Calculated properties

Crystal	Symmetry	Theory	Result
C17H16N2O5	Cc	r²SCAN+rVV10	2p-projected electron count per C site in the occupied bands 2.8; carbon 2p band centre (filled states only, valence band top at zero) -5.44 eV; 1s-projected electron count per H site in the occupied bands 0.7; hydrogen 1s band centre (filled states only, valence band top at zero) -6.12 eV; 2p-projected electron count per O site in the occupied bands 4.4; oxygen 2p band centre (filled states only, valence band top at zero) -4.67 eV
Cd2Mn3O8	C2/m	r²SCAN+U	electric field gradient (EFG) V_zz at cadmium nuclei -5.98 ×10²¹ V/m²; asymmetry parameter of the electric field gradient at Cd 0.12